First-principles data

1. Ga2Te3 (Cc): HSE06 calculated lowest direct bandgap 1.58 eV, calculated band gap with SOC 1.16 eV; vs experiment: Ga2Te3 (sphalerite type, F-43m): band gap = 1.1 eV
2. Bi₃ScO₆ (R-3, rhombohedral): r2SCAN+rVV10 bulk modulus 84 GPa
3. Rb2Au4Cd5 (Fmmm), (111) surface: r2SCAN specific surface energy 0.43 J m-2
4. (1 0 2) Ba₂CdSe₃ surface (Pnma, orthorhombic): r2SCAN+rVV10 specific surface energy 0.69 J m-2
5. Ti₄MnRu₃ (P4/mmm, tetragonal): r2SCAN (remark: the magnetic order is undecided) total magnetic moment per atom 0.13 μB/atom
6. Zn(C2H5N5)(CO3) (Pna21): r2SCAN+rVV10 total magnetic moment per atom 0.00 μB/atom
7. chalcopyrite CuAlSe2 (I-42d), donors: 5, acceptors: 5, bias: 0.3, share: 33: HSE06's form (at 33% exact exchange) with spin-orbit coupling, on the junction's k-mesh calculated junction material's electronic gap including spin–orbit effects 2.65 eV
8. InAl₂P₃ (Cc, monoclinic): r2SCAN formation energy -0.62 eV per atom
9. LiOsF₆ (R-3, rhombohedral): r2SCAN total magnetic moment per atom 0.00 μB/atom
10. K2TiF6 (P-3m1): HSE06 calculated band gap 7.26 eV
11. (1 0 2) Sr₂Sc₂(B₂O₅)(BO₃)₂ surface (P-1, triclinic): r2SCAN specific surface energy 0.66 J m-2
12. mercury(II) oxide (HgO) (Pm-3m, cubic): r2SCAN total magnetic moment per atom 0.00 μB/atom
13. DyHfB₄ (P6/mmm, hexagonal): isotropic Eliashberg theory in r2SCAN Tc obtained from the isotropic Eliashberg equations with the r²SCAN functional 0.0 K
14. CuZnGaSe₃ (Cm, monoclinic): HSE06 formation energy -0.70 eV per atom
15. ScHf₂Sb (P4₂/mmc, tetragonal): r2SCAN room-temperature resistivity 77.3 micro-ohm cm
16. strontium germanate (SrGeO₃) (P2₁/c, monoclinic): r2SCAN G 32 GPa, tensile modulus 83 GPa
17. (10-12) Ta₃SiN₂ surface (P6₃/mmc, hexagonal): r2SCAN specific surface energy 1.26 J m-2
18. BiIn₃S₆ (P2₁/m, monoclinic): HSE06 formation energy -0.58 eV per atom
19. Mn6AlSi (P4/mmm): r2SCAN, for the best-conducting or the mean polarisation (remark: above a zero of ε1 at 0.95 eV that is too damped to count) ħω_p of the lowest plasmon (most conductive polarisation or polarisation average) 18.93 eV
20. TlCa₂IrO₆ (C2/m, monoclinic): r2SCAN total magnetic moment per atom 0.00 μB/atom
21. AlGeO3 (C2/m), carriers: electrons: full matrix elements in PBEsol, on HSE06's bands electron mobility μe (full matrix elements) 39 cm²/(V s)
22. UCo₂Ge₂ (I4/mmm, tetragonal): Meep, on r2SCAN ER of the wire-grid polarizer (WGP) at 365 nm 21.0 dB, transmittance of the wire-grid polariser at a wavelength of 365 nm 67 %
23. Y₃In₅ (Cmcm, orthorhombic): r2SCAN formation energy -0.62 eV per atom
24. BaPd2Sn (Pmmn): r2SCAN+rVV10 formation energy -0.75 eV per atom
25. MoAl₁₂ (Im-3, cubic): r2SCAN mean atomic volume 16.5 Å3/atom
26. tricobalt nitride (Co₃N) (P6₃22, hexagonal): r2SCAN formation energy 0.17 eV per atom
27. CaCu₂Si (P2₁/c, monoclinic): r2SCAN crystallographic density Dx 4.90 g cm⁻³, signed distance to the hull of all other phases (positive above) 34 meV per atom, atomisation energy per atom 3.95 eV per atom, DOS at EF 0.21 per eV per atom
28. Re₁₂Fe₁₇ (I-43m, cubic): r2SCAN formation energy 0.18 eV per atom
29. PaC (Fm-3m): r2SCAN+rVV10 G 86 GPa, tensile modulus 223 GPa
30. Ta₂Re (I4/mmm, tetragonal): the Boltzmann equation for a metal (r2SCAN, scaled by Ziman's formula, with PBEsol's spin-orbit correction) phonon contribution to the resistivity at 77 K from Ziman's formula with the r2SCAN functional and any spin-orbit coupling (SOC) correction 0.86 micro-ohm cm
31. B2 iron rhodium, double counting: fixed, kelvin: 600: r2SCAN+DMFT at 600 K with a fixed double counting, paramagnetic, with an assumed rate for phonons paramagnetic DMFT Seebeck coefficient at 600 K -3 μV K⁻¹
32. Ag3BiMg2O6 (R-3c): r2SCAN formation energy -1.40 eV per atom